{"compound": "cubic yttrium oxide", "space_group": "Ia-3", "system": "argon in an interstitial position", "method": "HSE", "remark": "the guest may have taken a host atom's site; this charge state isn't settled", "d_min(Ar–Y), q = +2 [Å]": 2.62}